Substitutional C on the O site adjacent to substitutional C on the O site (C_O–C_O) in α-Al2O3 (#167) (charge +1, C1 symmetry, local vibrational mode: the only one, mainly a stretch of C-C) was studied in r2SCAN meta-GGA (remark: its lab check passed, but had no case like this), where its change in harmonic wavenumber when both of the defect's carbon-12 atoms are replaced by carbon-13 equals -60.1 cm^-1.
initially bare MgO(100) after replacing 2.8 O per nm² with S (1.41 nm² cell) was studied in r2SCAN+rVV10 (remark: from a provisional projection), where its average S–Mg ICOHP of added S bonded to 4 Mg equals -1.62 eV and its mean BO(S–Mg) by ICOBI, added S bonded to 4 Mg equals 0.23.
a near-interfacial In DB backed by one O and two P in the HfO2/InP(001) heterostructure (In-terminated substrate) (0.9 Å into the InP from interface 2, the lower cation-terminated (001) face of InP against HfO2, total charge 0, reaction: In-H → bare In + H in a nearby bond) was studied in HISS + transition-state theory with a kT/h prefactor (remark: one path at one site in one model; the bonds that change differ from those named; not checked against measurements), where its lg(k_f/s⁻¹), ZPE-corrected, at 125 °C equals -13.0 and its lg(k_f/s⁻¹), ZPE-corrected, at 400 °C equals -2.2.
An ordered monolayer of the thiol C6H6S (R-SH → RS* + ½ H2, R = phenyl) on clean Ti(0001) (3.37 molecules per nm², 1 per cell) was studied in BEEF-vdW on rev-vdW-DF2 geometries (remark: this kind of calculation missed its lab check; r2SCAN+rVV10's magnetism here may be an artefact; such changes were mostly too negative; a ring has leant over, and binds through its carbons; without spin, though the layer may be magnetic), where its work function shift relative to the uncoated surface equals -0.87 eV.